Calculated properties

At the r2SCAN with HSE06 band edges level, V_{Ga} in ordered Ga0.75Al0.25P (space group I-42m) (Wyckoff position 4d (0, 0.5, 0.25), growth conditions most favorable for the defect) shows a defect formation energy at mid-gap of 3.19 eV. According to r2SCAN with HSE06 band edges, C_{Sb} in ordered GaSb0.5P0.5 (space group I-42d) (at the chemical potential limit most favorable to the defect) has a defect formation energy at mid-gap of 1.92 eV. According to r2SCAN with HSE06 band edges, Cr on Sn's site in Mg2SnS4 (space group Pnma) (in the growth that favours it most) has a defect formation energy at mid-gap of 1.28 eV. According to r2SCAN with HSE06 band edges, Zn vacancy in ZnO (space group P63mc) (site 2b at 1/3 2/3 0.83, in the growth that favours it most) (remark: further charges may be stable) has a defect formation energy at mid-gap of 3.79 eV. At the r2SCAN with HSE06 band edges level, interstitial S in KAg5S3 (space group P-62c) (in the growth that favours it most) (remark: further charges may be stable) shows a defect formation energy at mid-gap of 0.83 eV. According to r2SCAN with HSE06 band edges, N_{Se} in Zn3Se2S (space group Cc) (4a site (0.38, 0.08, 0.13), most favorable growth conditions for the defect) has a defect formation energy at mid-gap of 1.67 eV. At the r2SCAN+rVV10 with HSE06 band edges level, N_{Te} in AgCuAl2Te4 (space group I-4) (at the chemical potential limit most favorable to the defect) shows a defect formation energy at mid-gap of 2.37 eV. At the r2SCAN with HSE06 band edges level, H_{i} in Ca3Ge2As4 (space group P21/c) (at the chemical potential limit most favorable to the defect) (remark: further charges may be stable) shows a defect formation energy at mid-gap of 1.38 eV. At the r2SCAN with HSE06 band edges level, Al_{Be} in Zn3BeSe4 (space group P-43m) (at the chemical potential limit most favorable to the defect) shows a defect formation energy at mid-gap of -0.14 eV. According to r2SCAN with HSE06 band edges, Sn_{Bi} in calcium bismuth tantalate (space group Cmc21) (at the chemical potential limit most favorable to the defect) has a defect formation energy at mid-gap of 1.19 eV. At the r2SCAN with HSE06 band edges level, H_{i} in AcScF6 (space group R-3) (at the chemical potential limit most favorable to the defect) shows a defect formation energy at mid-gap of 0.60 eV. According to r2SCAN+rVV10 with HSE06 band edges, V on Sb's site in BiSbTe3 (space group R3m) (in the growth that favours it most) has a defect formation energy at mid-gap of 0.30 eV. At the r2SCAN with HSE06 band edges level, Eu_{Cu} in Cu2ZnSnSe3S (space group P1) (1a site (0.3, 0.76, 0.53), most favorable growth conditions for the defect) (remark: further charges may be stable) shows a defect formation energy at mid-gap of 1.89 eV. At the r2SCAN+rVV10 with HSE06 band edges level, Zn on Ge's site in Cu2ZnGeTe4 (space group I-4) (in the growth that favours it most) (remark: further charges may be stable) shows a defect formation energy at mid-gap of 0.80 eV. According to r2SCAN+rVV10 with HSE06 band edges, S_{i} in hafnium disulfide (space group R-3m) (at the chemical potential limit most favorable to the defect) (remark: further charges may be stable) has a defect formation energy at mid-gap of 1.40 eV. At the r2SCAN+rVV10 with HSE06 band edges level, In_{Cd} in ordered Cd0.5Zn0.5Te (space group R3m) (at the chemical potential limit most favorable to the defect) (remark: further charges may be stable) shows a defect formation energy at mid-gap of 0.10 eV.